Simulation summary

| crystal | symmetry | case | method | remark | result |
|---|---|---|---|---|---|
| Sc$_{6}$ZnSb$_{2}$ | P-62m, hexagonal | Hf dopant on a Sc site (12-fold site), dopant: Hf, 16.7% | r2SCAN meta-GGA | - | density of states within about 0.4 eV of the Fermi level 1.121 states/eV per atom |
| CdAs$_{2}$ (001) surface | P4$_{1}$2$_{1}$2, tetragonal | 5.1 Å thick layer | TASK | - | ionization energy 4.6 eV |
| L12 Ni3Fe | Pm-3m | Mo substituting for Fe, 1 in 8 | DFT (PBEsol) | - | density of states within about 0.4 eV of the Fermi level 0.899 states/eV per atom; spin polarisation near the Fermi level -48.38 %; net spin moment of the cell 33.85 μB; largest spin moment on one atom 2.985 μB |
| BeHg$_{3}$S$_{4}$ | P-43m, cubic | - | HSE06 hybrid DFT | - | calculated band gap 1.4 eV |
| Na$_{4}$TcO$_{5}$ | I4, tetragonal | neutral vacancy on the O sublattice (5-fold site), 30-site supercell | r2SCAN meta-GGA | - | density of states within about 0.4 eV of the Fermi level 0.460 states/eV per atom |
| Hf$_{6}$InGaN | F-43m, cubic | - | r2SCAN meta-GGA | - | density of states within about 0.4 eV of the Fermi level 0.731 states/eV per atom; energy of mixing from Hf6In2N and Hf6Ga2N in the Fm-3m structure 8.384 meV/atom |
| NbNiGe (100) surface | Pnma, orthorhombic | 12.5 Å thick layer | optB86b-vdW | - | density of states within about 0.2 eV of the Fermi level 0.864 states/eV per atom |
| TaNb6MoC4 | P3m1 | neutral Ta-on-Mo antisite, 48-atom cell, from the pure elements | HSE06 hybrid DFT | doubtful: it includes the strain energy of another functional's geometry | defect formation energy -0.9 eV |
| CsK$_{2}$Au$_{3}$C$_{6}$ | C2/m, monoclinic | - | r2SCAN meta-GGA | - | calculated band gap 2.2 eV |
| WZn$_{6}$ | Fm-3m, cubic | Cr dopant on a W site, 1 out of 4 | r2SCAN meta-GGA | - | lattice constant a 7.591 Å; mean distance from the doped site to its 12 nearest neighbours 2.687 Å; change in volume per atom -0.957 % |
| KGeO$_{6}$I (11-20) surface | P312, trigonal | 10.1 Å thick layer | DFT-LDA | - | electron affinity 5.6 eV |
| stannite Cu$_{2}$CdGeTe$_{4}$ | - | Mn dopant on a Cu site, 1 out of 8 | r2SCAN meta-GGA | - | substitution energy -0.2 eV |